{"compound": "pristine Mo(110)", "system": "tricarbonyl(cycloheptatriene)molybdenum adsorbed on a full inhibitor layer of bis(dimethylamino)dimethylsilane (bound by SiMe2(NMe2)2 → SiC6H17N2* + ½ H2; 2.0 per nm²), less one molecule per cell,, in-plane cell area 1.54 nm²", "method": "r2SCAN+rVV10", "remark": "the adsorbed molecule has taken so much charge that it has all but reacted", "closest approach of the molecule's C to any surface Mo atom [Å]": 2.16, "vertical position of the precursor's Mo atom relative to the topmost non-hydrogen atom of the unperturbed layer, positive above [Å]": -2.3, "total Bader charge of the adsorbed molecule [e]": -3.57}